Relaxed structures from a DFT study of these cases:
- atomic S on the Co/Si-terminated CoSi2(110) surface; 1.2 S atoms/nm²
- subsurface interstitial S under the Co/Si-terminated CoSi2(110) surface; 1.2 S atoms/nm²
- the transition state for diffusion of S into the Co/Si-terminated CoSi2(110) surface; 1.2 S atoms/nm²
- inward diffusion of S at the Co/Si-terminated CoSi2(110) surface; 1.2 S atoms/nm²
- outward diffusion of S at the Co/Si-terminated CoSi2(110) surface; 1.2 S atoms/nm²

They can include metastable forms, forms that only their symmetry keeps from distorting, and reference structures, such as a clean host or a free molecule. Many lattices were held, and may come from another functional. Learned potentials proposed many of the starting structures, and made any amorphous part.

A slab (24 Co, 1 S and 48 Si atoms), relaxed in rev-vdW-DF2 with the first 24 atoms held:
73
Lattice="9.2596 0 0 -3.0865 8.73 0 0 0 23" pbc="T T F"
Si 0.772 1.091 5.5
Co 3.086 1.091 5.5
Si 5.401 1.091 5.5
Co 0 3.274 5.5
Si 2.315 3.274 5.5
Si 6.945 3.274 5.5
Si -0.772 5.456 5.5
Si 3.858 5.456 5.5
Co 6.173 5.456 5.5
Si 0.772 7.639 5.5
Co 3.086 7.639 5.5
Si 5.402 7.639 5.5
Co 0 0 7.39
Si 2.315 0 7.39
Si 6.945 0 7.39
Si -0.772 2.183 7.39
Si 3.858 2.183 7.39
Co 6.173 2.183 7.39
Si 0.772 4.365 7.39
Co 3.087 4.365 7.39
Si 5.401 4.365 7.39
Si -2.315 6.548 7.39
Co 0 6.548 7.39
Si 2.315 6.548 7.39
Si 0.768 1.091 9.286
Co 3.083 1.091 9.294
Si 5.397 1.084 9.279
Co -0.003 3.278 9.282
Si 2.312 3.273 9.283
Si 6.944 3.273 9.274
Si -0.768 5.46 9.285
Si 3.86 5.453 9.286
Co 6.178 5.455 9.282
Si 0.771 7.637 9.291
Co 3.088 7.635 9.294
Si 5.402 7.636 9.283
Si 8.476 2.163 11.148
Si 5.388 4.347 11.149
Si 2.319 0.008 11.192
Si 3.847 2.171 11.196
Co 6.164 2.17 11.155
Si 0.778 4.375 11.165
Co 3.084 4.365 11.168
Si -2.307 6.556 11.166
Co 0.006 6.555 11.186
Si 2.322 6.554 11.191
Co -3.086 8.727 11.168
Si 3.851 8.715 11.196
Co 0.005 3.245 13.001
Co 6.145 5.451 13.003
Si 0.757 1.057 13.099
Co 3.102 1.079 13.108
Si 5.422 1.119 13.081
Si 2.305 3.27 13.067
Si 6.942 3.268 13.064
Si -0.79 5.428 13.081
Si 3.832 5.431 13.099
Si 0.748 7.604 13.129
Co 3.071 7.649 13.108
Si 5.402 7.628 13.067
Co 6.21 2.234 14.949
Si 8.491 2.156 14.898
Si 0.731 4.296 14.946
Si 5.375 4.357 14.897
Si 2.247 6.454 14.884
Si 6.896 6.487 14.945
Si -0.836 8.634 14.884
Si 3.845 2.115 15.035
Co 3.061 4.294 14.962
Co -0.055 6.468 14.962
Si 3.8 8.694 15.035
Co 6.116 8.682 14.962
S 5.272 0.906 16.456

A slab (24 Co, 1 S and 48 Si atoms), relaxed in rev-vdW-DF2 with the first 24 atoms held:
73
Lattice="9.2596 0 0 -3.0865 8.73 0 0 0 23" pbc="T T F"
Si 0.772 1.091 5.5
Co 3.086 1.091 5.5
Si 5.401 1.091 5.5
Co 0 3.274 5.5
Si 2.315 3.274 5.5
Si 6.945 3.274 5.5
Si -0.772 5.456 5.5
Si 3.858 5.456 5.5
Co 6.173 5.456 5.5
Si 0.772 7.639 5.5
Co 3.086 7.639 5.5
Si 5.402 7.639 5.5
Co 0 0 7.39
Si 2.315 0 7.39
Si 6.945 0 7.39
Si -0.772 2.183 7.39
Si 3.858 2.183 7.39
Co 6.173 2.183 7.39
Si 0.772 4.365 7.39
Co 3.087 4.365 7.39
Si 5.401 4.365 7.39
Si -2.315 6.548 7.39
Co 0 6.548 7.39
Si 2.315 6.548 7.39
Si 0.775 1.096 9.284
Co 3.094 1.086 9.282
Si 5.408 1.093 9.287
Co 0 3.274 9.285
Si 2.311 3.27 9.284
Si 6.948 3.278 9.284
Si -0.774 5.452 9.284
Si 3.852 5.454 9.287
Co 6.166 5.461 9.281
Si 0.772 7.632 9.287
Co 3.087 7.639 9.296
Si 5.402 7.646 9.287
Co 0.003 0.013 11.179
Si 6.954 0.012 11.176
Si -0.765 2.192 11.189
Si 3.866 2.189 11.163
Co 6.183 2.19 11.179
Si 0.765 4.356 11.189
Co 3.076 4.358 11.179
Si 5.392 4.359 11.161
Co -0.003 6.536 11.179
Si 2.306 6.535 11.176
Si -2.312 6.559 11.161
Si -0.774 8.721 11.163
Co 3.073 1.101 13.013
Co 6.186 5.448 13.008
Co 3.086 7.639 13.037
Si 0.762 1.084 13.12
Si 5.393 1.09 13.077
Co 0 3.274 13.09
Si 2.319 3.285 13.12
Si 6.94 3.265 13.12
Si -0.764 5.464 13.121
Si 3.867 5.459 13.076
Si 0.771 7.647 13.077
Si 5.402 7.63 13.076
Si 2.304 0.018 14.913
Co 6.122 2.142 14.94
Si 3.838 2.187 14.913
Si 8.468 2.153 14.943
Si 0.793 4.394 14.943
Co 3.139 4.409 14.939
Si 5.425 4.367 14.916
Si 6.951 6.525 14.916
Co 0.022 6.61 14.94
Si 2.316 6.552 14.949
Si 3.855 8.728 14.949
Co 6.149 8.667 14.939
S 0.003 3.272 16.642

A slab (24 Co, 1 S and 48 Si atoms), relaxed in rev-vdW-DF2 with the first 24 atoms held:
73
Lattice="9.2596 0 0 -3.0865 8.73 0 0 0 23" pbc="T T F"
Si 0.772 1.091 5.5
Co 3.086 1.091 5.5
Si 5.401 1.091 5.5
Co 0 3.274 5.5
Si 2.315 3.274 5.5
Si 6.945 3.274 5.5
Si -0.772 5.456 5.5
Si 3.858 5.456 5.5
Co 6.173 5.456 5.5
Si 0.772 7.639 5.5
Co 3.086 7.639 5.5
Si 5.402 7.639 5.5
Co 0 0 7.39
Si 2.315 0 7.39
Si 6.945 0 7.39
Si -0.772 2.183 7.39
Si 3.858 2.183 7.39
Co 6.173 2.183 7.39
Si 0.772 4.365 7.39
Co 3.087 4.365 7.39
Si 5.401 4.365 7.39
Si -2.315 6.548 7.39
Co 0 6.548 7.39
Si 2.315 6.548 7.39
Si 0.776 1.098 9.279
Co 3.09 1.092 9.294
Si 5.405 1.092 9.286
Co -0.002 3.277 9.295
Si 2.315 3.275 9.291
Si 6.943 3.278 9.283
Si -0.773 5.46 9.286
Si 3.855 5.453 9.285
Co 6.168 5.459 9.282
Si 0.775 7.64 9.283
Co 3.09 7.636 9.284
Si 5.403 7.642 9.276
Si -2.302 6.567 11.149
Co 0.009 0.015 11.158
Si 2.326 0.013 11.196
Si 6.956 0.02 11.151
Si -0.765 2.199 11.197
Si 3.855 2.176 11.19
Co 6.172 2.187 11.169
Si 0.764 4.361 11.192
Co 3.08 4.36 11.187
Si 5.393 4.358 11.165
Si 2.309 6.54 11.168
Co 0.003 6.55 11.169
Co 6.2 5.463 13.002
Co 3.082 7.67 13.007
Si 0.753 1.066 13.083
Co 3.071 1.106 13.107
Si 5.417 1.127 13.1
Co 0.014 3.267 13.112
Si 2.339 3.309 13.129
Si 6.943 3.288 13.067
Si -0.747 5.486 13.1
Si 3.878 5.486 13.081
Si 0.782 7.645 13.068
Si 5.406 7.646 13.066
Si 6.945 0.032 14.902
Si 3.922 2.279 14.888
Si 5.453 4.429 14.95
Si 0.844 4.464 14.88
Si -2.29 6.551 14.901
Si 2.356 6.617 14.949
Si 2.329 0.07 15.032
Si -0.716 2.212 15.03
Co 6.229 2.233 14.961
Co 3.143 4.446 14.961
Co 0.027 6.621 14.963
Co 6.141 8.675 14.952
S 0.892 1.288 16.454

A slab (24 Co, 1 S and 48 Si atoms), relaxed in rev-vdW-DF2 with the first 24 atoms held:
73
Lattice="9.2596 0 0 -3.0865 8.73 0 0 0 23" pbc="T T F"
Si 0.772 1.091 5.5
Co 3.086 1.091 5.5
Si 5.401 1.091 5.5
Co 0 3.274 5.5
Si 2.315 3.274 5.5
Si 6.945 3.274 5.5
Si -0.772 5.456 5.5
Si 3.858 5.456 5.5
Co 6.173 5.456 5.5
Si 0.772 7.639 5.5
Co 3.086 7.639 5.5
Si 5.402 7.639 5.5
Co 0 0 7.39
Si 2.315 0 7.39
Si 6.945 0 7.39
Si -0.772 2.183 7.39
Si 3.858 2.183 7.39
Co 6.173 2.183 7.39
Si 0.772 4.365 7.39
Co 3.087 4.365 7.39
Si 5.401 4.365 7.39
Si -2.315 6.548 7.39
Co 0 6.548 7.39
Si 2.315 6.548 7.39
Co 3.1 1.092 9.248
Si 0.752 1.076 9.334
Si 5.401 1.091 9.278
Co -0.019 3.247 9.267
Si 2.31 3.267 9.272
Si 6.907 3.269 9.296
Si 3.844 5.439 9.305
Si -0.777 5.456 9.285
Co 6.159 5.458 9.277
Si 0.799 7.602 9.279
Co 3.12 7.643 9.302
Si 5.431 7.673 9.359
Si -0.674 8.715 11.028
Si 0.772 4.382 11.096
Si 6.939 -0.001 11.213
Si 3.799 2.168 11.219
Co 6.115 2.157 11.199
Si 8.422 2.218 11.161
Co 3.052 4.339 11.189
Si 5.357 4.358 11.183
Co -0.023 6.531 11.215
Si 2.301 6.542 11.175
Si 6.893 6.477 11.176
Co 0.069 0.008 11.394
Co -0.19 3.59 12.964
Co 2.975 7.656 13.049
Co 2.908 1.06 13.083
Si 5.293 1.114 13.135
Si 6.798 3.277 13.148
Si 2.212 3.357 13.129
Si 3.738 5.432 13.137
Co 6.051 5.445 13.073
Si 0.46 1.583 13.191
Si 5.166 7.534 13.183
Si 0.756 7.6 13.207
Si -0.92 5.699 13.284
S -1.755 8.328 13.287
Co -0.013 0.052 14.904
Si 6.86 0.026 15.019
Si 3.729 2.23 14.98
Co 6.044 2.203 14.983
Si 0.603 4.383 15.013
Co 2.935 4.42 15.002
Si 5.277 4.421 15.036
Si 8.379 2.353 15.118
Si 2.314 6.674 15.077
Si 6.758 6.408 15.186
Co -0.006 6.634 15.181
Si 2.529 0.153 15.474

A slab (24 Co, 1 S and 48 Si atoms), relaxed in rev-vdW-DF2 with the first 24 atoms held:
73
Lattice="9.2596 0 0 -3.0865 8.73 0 0 0 23" pbc="T T F"
Si 0.772 1.091 5.5
Co 3.086 1.091 5.5
Si 5.401 1.091 5.5
Co 0 3.274 5.5
Si 2.315 3.274 5.5
Si 6.945 3.274 5.5
Si -0.772 5.456 5.5
Si 3.858 5.456 5.5
Co 6.173 5.456 5.5
Si 0.772 7.639 5.5
Co 3.086 7.639 5.5
Si 5.402 7.639 5.5
Co 0 0 7.39
Si 2.315 0 7.39
Si 6.945 0 7.39
Si -0.772 2.183 7.39
Si 3.858 2.183 7.39
Co 6.173 2.183 7.39
Si 0.772 4.365 7.39
Co 3.087 4.365 7.39
Si 5.401 4.365 7.39
Si -2.315 6.548 7.39
Co 0 6.548 7.39
Si 2.315 6.548 7.39
Si 0.777 1.099 9.278
Co 3.102 1.09 9.273
Si 5.434 1.093 9.293
Co -0.006 3.288 9.273
Si 2.312 3.27 9.275
Si 6.951 3.275 9.28
Si 3.848 5.441 9.298
Si -0.781 5.488 9.293
Co 6.165 5.463 9.294
Si 0.77 7.645 9.28
Co 3.095 7.633 9.294
Si 5.413 7.655 9.313
Si 3.94 2.149 11.11
Si 0.713 4.431 11.11
Co 0.026 0.037 11.206
Si 2.337 0.07 11.211
Si -0.714 2.227 11.211
Co 6.237 2.184 11.205
Co 3.06 4.327 11.196
Si 5.446 4.35 11.168
Co -0.02 6.608 11.205
Si 2.285 6.584 11.168
Si 6.933 6.551 11.194
Si 3.865 8.721 11.194
Si 3.944 5.578 12.791
S 2.35 3.324 13.039
Si 5.446 1.14 13.126
Co 3.109 1.243 13.076
Co 0.135 3.346 13.076
Si 7.03 3.264 13.121
Si -0.741 5.514 13.126
Co 6.173 5.451 13.096
Co 3.081 7.637 13.096
Si 0.733 7.716 13.122
Si 5.44 7.695 13.106
Si 0.75 1.061 13.164
Co 4.253 6.016 14.903
Co 0.003 0.005 15.034
Si 2.362 0.133 15.015
Co 6.277 2.155 15.017
Si -0.663 2.272 15.015
Co -0.061 6.637 15.018
Si 6.92 6.568 14.951
Si 3.885 8.714 14.95
Si 4.01 1.952 15.243
Si 2.96 4.186 15.188
Si 5.718 4.311 15.181
Si 0.503 4.431 15.243
Si 2.158 6.829 15.181

A slab (24 Co, 1 S and 48 Si atoms), relaxed in rev-vdW-DF2 with the first 24 atoms held:
73
Lattice="9.2596 0 0 -3.0865 8.73 0 0 0 23" pbc="T T F"
Si 0.772 1.091 5.5
Co 3.086 1.091 5.5
Si 5.401 1.091 5.5
Co 0 3.274 5.5
Si 2.315 3.274 5.5
Si 6.945 3.274 5.5
Si -0.772 5.456 5.5
Si 3.858 5.456 5.5
Co 6.173 5.456 5.5
Si 0.772 7.639 5.5
Co 3.086 7.639 5.5
Si 5.402 7.639 5.5
Co 0 0 7.39
Si 2.315 0 7.39
Si 6.945 0 7.39
Si -0.772 2.183 7.39
Si 3.858 2.183 7.39
Co 6.173 2.183 7.39
Si 0.772 4.365 7.39
Co 3.087 4.365 7.39
Si 5.401 4.365 7.39
Si -2.315 6.548 7.39
Co 0 6.548 7.39
Si 2.315 6.548 7.39
Si 6.99 3.195 9.174
Co 6.186 5.498 9.238
Si 0.737 1.085 9.315
Co 3.059 1.085 9.258
Si 5.393 1.128 9.347
Co -0.014 3.278 9.305
Si 2.296 3.299 9.313
Si -0.711 5.514 9.281
Si 0.753 7.64 9.32
Co 3.071 7.661 9.304
Si 5.386 7.663 9.305
Si 3.824 5.433 9.367
S 6.511 4.513 11.086
Si 6.873 0.005 11.235
Co 9.186 0.045 11.245
Si 2.281 0.059 11.22
Si 3.714 2.077 11.151
Si 8.46 2.206 11.23
Si 2.279 6.579 11.226
Co 6.114 2.165 11.347
Si 0.617 4.374 11.264
Co 2.911 4.35 11.287
Co -0.034 6.602 11.253
Si -2.281 6.753 11.258
Si 4.835 3.885 12.168
Co 3.004 1.125 13.118
Co -0.12 3.278 13.146
Co 3.013 7.7 13.108
Si 0.668 1.097 13.219
Si -0.79 5.51 13.235
Co 6.125 5.459 13.18
Si 0.698 7.649 13.21
Si 5.337 7.673 13.207
Si 5.329 1.11 13.321
Si 2.169 3.302 13.282
Si 3.656 5.579 13.316
Si 6.914 3.168 13.495
Si 2.25 0.037 15.032
Si 3.741 2.183 15.087
Si 0.63 4.333 15.117
Co 2.976 4.413 15.12
Si 6.843 6.529 15.086
Co -0.068 6.578 15.095
Si 2.251 6.668 15.149
Si 3.75 8.666 15.12
Co 6.097 8.728 15.085
Si -0.751 2.223 15.196
Si 5.326 4.415 15.179
Co 6.085 2.134 15.263

A slab (24 Co, 1 S and 48 Si atoms), relaxed in rev-vdW-DF2 with the first 24 atoms held:
73
Lattice="9.2596 0 0 -3.0865 8.73 0 0 0 23" pbc="T T F"
Si 0.772 1.091 5.5
Co 3.086 1.091 5.5
Si 5.401 1.091 5.5
Co 0 3.274 5.5
Si 2.315 3.274 5.5
Si 6.945 3.274 5.5
Si -0.772 5.456 5.5
Si 3.858 5.456 5.5
Co 6.173 5.456 5.5
Si 0.772 7.639 5.5
Co 3.086 7.639 5.5
Si 5.402 7.639 5.5
Co 0 0 7.39
Si 2.315 0 7.39
Si 6.945 0 7.39
Si -0.772 2.183 7.39
Si 3.858 2.183 7.39
Co 6.173 2.183 7.39
Si 0.772 4.365 7.39
Co 3.087 4.365 7.39
Si 5.401 4.365 7.39
Si -2.315 6.548 7.39
Co 0 6.548 7.39
Si 2.315 6.548 7.39
Si 0.753 1.081 9.301
Co 3.072 1.101 9.298
Si 5.393 1.095 9.288
Co -0.003 3.27 9.277
Si 2.313 3.283 9.286
Si 6.941 3.262 9.297
Si -0.769 5.458 9.28
Si 3.86 5.465 9.273
Co 6.174 5.456 9.269
Co 3.081 7.646 9.292
Si 5.395 7.649 9.293
Si 0.768 7.652 9.274
Si -2.303 6.565 11.134
Si 2.297 0.052 11.211
Si 3.838 2.186 11.201
Co 6.158 2.159 11.193
Si 8.481 2.185 11.175
Si 5.419 4.349 11.155
Si 0.775 4.373 11.153
Co 3.096 4.38 11.17
Co -0.005 6.579 11.157
Si 2.311 6.561 11.177
Si 3.819 8.705 11.229
Co 6.144 8.724 11.216
Co 0.038 3.257 13.041
Si 3.955 5.477 12.993
Co 6.265 5.451 12.99
Si 0.713 7.723 13.007
Si 5.378 1.139 13.119
Si 6.98 3.256 13.081
Si 2.339 3.408 13.145
Si -0.67 5.456 13.069
Co 3.013 7.603 13.119
Si 5.375 7.629 13.101
Si 0.705 1.053 13.162
Co 3.04 1.186 13.161
Si 3.878 2.454 14.934
Si -2.142 6.501 14.852
Co 0.132 6.639 14.908
Si 2.211 0.017 14.967
Si 6.852 0.071 14.962
Si -0.731 2.216 14.997
Co 6.169 2.265 14.971
Si 0.751 4.318 14.986
Si 5.508 4.508 14.996
Co 3.143 4.708 14.955
Co 6.036 8.565 15.091
S 2.389 6.877 15.245
Si 5.241 6.687 16.398

A slab (24 Co, 1 S and 48 Si atoms), relaxed in rev-vdW-DF2 with the first 24 atoms held:
73
Lattice="9.2596 0 0 -3.0865 8.73 0 0 0 23" pbc="T T F"
Si 0.772 1.091 5.5
Co 3.086 1.091 5.5
Si 5.401 1.091 5.5
Co 0 3.274 5.5
Si 2.315 3.274 5.5
Si 6.945 3.274 5.5
Si -0.772 5.456 5.5
Si 3.858 5.456 5.5
Co 6.173 5.456 5.5
Si 0.772 7.639 5.5
Co 3.086 7.639 5.5
Si 5.402 7.639 5.5
Co 0 0 7.39
Si 2.315 0 7.39
Si 6.945 0 7.39
Si -0.772 2.183 7.39
Si 3.858 2.183 7.39
Co 6.173 2.183 7.39
Si 0.772 4.365 7.39
Co 3.087 4.365 7.39
Si 5.401 4.365 7.39
Si -2.315 6.548 7.39
Co 0 6.548 7.39
Si 2.315 6.548 7.39
Si 0.767 1.087 9.288
Co 3.088 1.094 9.284
Si 5.407 1.095 9.291
Co 0 3.274 9.286
Si 2.316 3.28 9.291
Si 6.944 3.269 9.29
Si -0.767 5.461 9.289
Si 3.853 5.454 9.291
Co 6.171 5.455 9.283
Si 0.768 7.633 9.288
Co 3.086 7.639 9.285
Si 5.404 7.646 9.289
Si -2.307 6.561 11.149
Si -0.783 8.715 11.147
Co 9.258 0.001 11.193
Si -0.763 2.186 11.186
Si 3.868 2.197 11.155
Co 6.183 2.178 11.184
Si 0.762 4.362 11.185
Co 3.078 4.373 11.185
Si 5.393 4.354 11.155
Co -0.001 6.546 11.193
Si 2.313 6.556 11.183
Si 3.858 8.723 11.185
Co 3.08 1.082 12.977
Co 6.18 5.464 12.983
Si 0.771 1.076 13.117
Si 5.405 1.111 13.101
Co 0 3.275 13.077
Si 2.334 3.285 13.101
Si 6.926 3.261 13.102
Si 3.852 5.437 13.101
Si -0.77 5.473 13.118
Si 0.758 7.633 13.116
Co 3.086 7.639 13.069
Si 5.415 7.646 13.117
Si 6.927 0.042 14.927
Si 3.713 1.991 14.936
Si 8.432 2.177 14.921
Si 0.825 4.372 14.922
Si 5.539 4.567 14.937
Si 2.332 6.508 14.927
Si 2.316 0.007 14.995
Co 9.239 0.015 14.972
Co 6.088 2.237 15.023
Co 3.168 4.308 15.025
Si -2.314 6.549 14.995
Co 0.021 6.537 14.972
S 4.647 3.28 16.547

A slab (24 Co, 1 S and 48 Si atoms), relaxed in rev-vdW-DF2 with the first 24 atoms held:
73
Lattice="9.2596 0 0 -3.0865 8.73 0 0 0 23" pbc="T T F"
Si 0.772 1.091 5.5
Co 3.086 1.091 5.5
Si 5.401 1.091 5.5
Co 0 3.274 5.5
Si 2.315 3.274 5.5
Si 6.945 3.274 5.5
Si -0.772 5.456 5.5
Si 3.858 5.456 5.5
Co 6.173 5.456 5.5
Si 0.772 7.639 5.5
Co 3.086 7.639 5.5
Si 5.402 7.639 5.5
Co 0 0 7.39
Si 2.315 0 7.39
Si 6.945 0 7.39
Si -0.772 2.183 7.39
Si 3.858 2.183 7.39
Co 6.173 2.183 7.39
Si 0.772 4.365 7.39
Co 3.087 4.365 7.39
Si 5.401 4.365 7.39
Si -2.315 6.548 7.39
Co 0 6.548 7.39
Si 2.315 6.548 7.39
Si 0.768 1.097 9.289
Co 3.079 1.093 9.292
Si 5.395 1.085 9.273
Co -0.011 3.283 9.298
Si 2.304 3.272 9.274
Si 6.938 3.272 9.286
Si -0.767 5.475 9.301
Si 3.861 5.451 9.279
Co 6.178 5.459 9.276
Si 0.762 7.64 9.294
Co 3.089 7.636 9.27
Si 5.413 7.644 9.296
Si 2.306 6.528 11.134
Co 0.02 0.019 11.192
Si 2.329 0.042 11.228
Si -0.778 2.198 11.199
Si 3.849 2.179 11.176
Co 6.166 2.165 11.169
Si 0.723 4.363 11.21
Co 3.06 4.357 11.156
Si 5.399 4.356 11.151
Si -2.316 6.552 11.174
Co -0.001 6.574 11.215
Si 3.882 8.717 11.156
Si 5.42 0.991 12.995
Si 2.222 3.297 13.006
Co 6.206 5.424 13.037
Co 3.125 7.55 12.992
Si 0.723 1.094 13.118
Co 3.101 1.168 13.117
Si 6.833 3.205 13.143
Si 3.896 5.358 13.069
Si 5.434 7.608 13.082
Si 0.776 7.662 13.103
Co -0.098 3.284 13.157
Si -0.754 5.527 13.16
Si 8.246 2.074 14.933
Co 3.049 4.205 14.906
Si 2.421 6.395 14.852
Si 2.222 0.06 14.961
Co 5.88 2.022 14.952
Si 5.443 4.401 14.981
Si 0.724 4.452 14.966
Si 6.93 6.496 14.995
Si 3.761 8.582 14.997
Co 6.098 8.705 14.971
Co 0.111 6.725 15.09
S 3.578 1.997 15.243
Si 1.616 8.08 16.411

A slab (24 Co, 1 S and 48 Si atoms), relaxed in rev-vdW-DF2 with the first 24 atoms held:
73
Lattice="9.2596 0 0 -3.0865 8.73 0 0 0 23" pbc="T T F"
Si 0.772 1.091 5.5
Co 3.086 1.091 5.5
Si 5.401 1.091 5.5
Co 0 3.274 5.5
Si 2.315 3.274 5.5
Si 6.945 3.274 5.5
Si -0.772 5.456 5.5
Si 3.858 5.456 5.5
Co 6.173 5.456 5.5
Si 0.772 7.639 5.5
Co 3.086 7.639 5.5
Si 5.402 7.639 5.5
Co 0 0 7.39
Si 2.315 0 7.39
Si 6.945 0 7.39
Si -0.772 2.183 7.39
Si 3.858 2.183 7.39
Co 6.173 2.183 7.39
Si 0.772 4.365 7.39
Co 3.087 4.365 7.39
Si 5.401 4.365 7.39
Si -2.315 6.548 7.39
Co 0 6.548 7.39
Si 2.315 6.548 7.39
Si 0.779 1.096 9.284
Co 3.088 1.084 9.31
Si 5.397 1.095 9.276
Co -0.005 3.279 9.307
Si 2.308 3.264 9.279
Si 6.943 3.287 9.271
Si 3.851 5.44 9.287
Si -0.78 5.459 9.282
Co 6.162 5.463 9.278
Si 0.765 7.636 9.283
Co 3.087 7.634 9.274
Si 5.417 7.654 9.29
Si 6.998 0.046 11.099
Co 6.18 2.21 11.146
Si 2.289 6.481 11.106
Co 0.04 0.043 11.199
Si 2.335 0.04 11.244
Si -0.759 2.226 11.227
Si 3.838 2.159 11.217
Si 0.738 4.339 11.249
Co 3.057 4.316 11.176
Si 5.381 4.377 11.158
Co -0.03 6.546 11.174
Si 6.932 6.57 11.153
Co 3.13 7.613 12.866
Si 5.413 1.05 12.954
Si 3.862 5.439 13.029
Co 6.199 5.457 13.031
Si 0.831 7.64 12.967
Si 0.736 1.127 13.129
Si 6.841 3.24 13.106
Si 2.293 3.282 13.135
Si 5.42 7.643 13.062
Co 3.11 1.091 13.214
Co -0.088 3.312 13.234
Si -0.753 5.557 13.155
Si 8.15 2.094 14.91
Co 3.134 4.423 14.945
Si 0.857 4.596 14.906
Si 2.432 6.588 14.87
Co 0.139 6.834 14.941
Si 3.749 8.626 14.891
Co 9.065 0.032 14.962
Co 5.804 2.027 14.963
Si 5.554 4.552 14.959
Si -2.259 6.616 14.981
Si 1.97 0.177 15.126
Si 4.214 0.342 15.314
S 4.531 3.374 16.397

A slab (24 Co, 1 S and 48 Si atoms), relaxed in rev-vdW-DF2 with the first 24 atoms held:
73
Lattice="9.2596 0 0 -3.0865 8.73 0 0 0 23" pbc="T T F"
Si 0.772 1.091 5.5
Co 3.086 1.091 5.5
Si 5.401 1.091 5.5
Co 0 3.274 5.5
Si 2.315 3.274 5.5
Si 6.945 3.274 5.5
Si -0.772 5.456 5.5
Si 3.858 5.456 5.5
Co 6.173 5.456 5.5
Si 0.772 7.639 5.5
Co 3.086 7.639 5.5
Si 5.402 7.639 5.5
Co 0 0 7.39
Si 2.315 0 7.39
Si 6.945 0 7.39
Si -0.772 2.183 7.39
Si 3.858 2.183 7.39
Co 6.173 2.183 7.39
Si 0.772 4.365 7.39
Co 3.087 4.365 7.39
Si 5.401 4.365 7.39
Si -2.315 6.548 7.39
Co 0 6.548 7.39
Si 2.315 6.548 7.39
Si 0.824 7.713 9.043
Si -0.83 5.374 9.139
Si 0.756 1.097 9.278
Si 5.465 1.18 9.323
Co 0.023 3.282 9.29
Si 2.362 3.273 9.3
Si 6.948 3.279 9.298
Si 3.869 5.443 9.278
Co 6.174 5.481 9.29
Si 5.385 7.683 9.3
Co 3.154 1.083 9.355
Co 3.057 7.699 9.355
Si 6.982 0.081 11.231
Si 2.142 0.327 11.232
Si -0.739 2.205 11.232
Si 3.921 2.245 11.231
Co 6.233 2.268 11.235
Si 0.844 4.17 11.223
Co 3.084 4.369 11.248
Si 5.412 4.403 11.232
Si 2.681 6.494 11.232
Si 6.737 6.55 11.223
Co -3.081 8.728 11.248
Co 1.048 8.029 11.268
S -0.167 6.311 11.363
Co 3.17 1.081 13.051
Co 0.032 3.28 13.117
Co 6.168 5.488 13.117
Co 3.05 7.713 13.051
Si 0.774 1.097 13.242
Si 5.483 1.206 13.207
Si 2.365 3.283 13.226
Si 6.956 3.29 13.21
Si 3.863 5.46 13.242
Si 5.394 7.688 13.225
Si -0.826 5.379 13.474
Si 0.861 7.764 13.605
Co -0.007 0.026 15.075
Si 3.846 2.135 15.082
Co 6.2 2.22 15.086
Si -0.73 2.261 15.101
Si 0.785 4.29 15.136
Co 3.114 4.366 15.076
Si 5.462 4.431 15.101
Si 6.87 6.535 15.136
Si 3.818 8.702 15.082
Si 2.328 0.141 15.153
Co -0.006 6.538 15.159
Si 2.444 6.607 15.154

A slab (24 Co, 1 S and 48 Si atoms), relaxed in rev-vdW-DF2 with the first 24 atoms held:
73
Lattice="9.2596 0 0 -3.0865 8.73 0 0 0 23" pbc="T T F"
Si 0.772 1.091 5.5
Co 3.086 1.091 5.5
Si 5.401 1.091 5.5
Co 0 3.274 5.5
Si 2.315 3.274 5.5
Si 6.945 3.274 5.5
Si -0.772 5.456 5.5
Si 3.858 5.456 5.5
Co 6.173 5.456 5.5
Si 0.772 7.639 5.5
Co 3.086 7.639 5.5
Si 5.402 7.639 5.5
Co 0 0 7.39
Si 2.315 0 7.39
Si 6.945 0 7.39
Si -0.772 2.183 7.39
Si 3.858 2.183 7.39
Co 6.173 2.183 7.39
Si 0.772 4.365 7.39
Co 3.087 4.365 7.39
Si 5.401 4.365 7.39
Si -2.315 6.548 7.39
Co 0 6.548 7.39
Si 2.315 6.548 7.39
Si 0.781 1.093 9.275
Co 3.095 1.076 9.32
Si 5.412 1.105 9.295
Co 0.009 3.27 9.264
Si 2.345 3.268 9.281
Si 6.943 3.271 9.281
Si -0.767 5.462 9.288
Si 3.857 5.465 9.275
Co 6.167 5.463 9.263
Si 0.755 7.615 9.314
Co 3.07 7.642 9.32
Si 5.386 7.665 9.281
Si 0.857 4.351 11.071
Si 6.904 6.623 11.069
Co 0 0.046 11.183
Si 2.339 0.024 11.231
Si -0.761 2.214 11.162
Si 3.858 2.168 11.216
Co 6.177 2.188 11.204
Co 3.131 4.379 11.182
Si 5.428 4.384 11.16
Co -0.014 6.527 11.243
Si 2.33 6.577 11.23
Si 3.846 8.725 11.215
Si 6.947 3.275 13.048
Co 0.037 3.372 12.979
S -0.797 5.419 12.987
Co 6.255 5.522 12.976
Si 0.799 1.133 13.064
Si 2.367 3.298 13.085
Si 3.89 5.494 13.063
Si 0.771 7.634 13.15
Si 5.41 7.694 13.084
Co 3.138 1.097 13.222
Si 5.463 1.175 13.164
Co 3.078 7.686 13.22
Co 0.005 0.043 14.936
Co 3.13 4.382 14.935
Si 5.384 4.569 14.95
Co -0.239 6.206 14.91
Si 2.119 6.427 14.913
Si -0.817 8.503 14.913
Si 7.001 0.229 14.952
Si -0.57 2.23 14.953
Si 4.061 2.311 14.952
Co 6.414 2.519 15.086
Si 0.894 4.153 15.144
Si 6.707 6.588 15.143
Si -1.516 4.396 16.091
